Simulation summary

1. C54 TiSi$_2$ with C substituted on Si sites at the (101) twin boundary, one solute atom per 0.80 nm², with a the shortest axis and c the longest: RPBE (remark: not checked against measurements; the solute relaxes over 1 Å off that site) segregation energy from its most stable form, off the lattice sites beside an empty Si site, in bulk TiSi2 (negative if bound) (most stable site) -1.51 eV
2. C54 TiSi$_2$(001)/3C-SiC(111) (Si-terminated) coincidence interface with C at a substitutional Si site, substituting for Si 0.6 Å from the interface plane, one solute atom per 0.59 nm², matched at 3:7 surface cells, rotated by 10.7°, SiC strained by 1.6% and 1%, with a the shortest axis and c the longest: r²SCAN (remark: not checked against measurements; an idealized interface, with no sites tried inside the SiC; the solute relaxes over 1 Å off that site) segregation energy from its most stable form, off the lattice sites beside an empty Si site, in bulk TiSi2 (negative if bound) -1.77 eV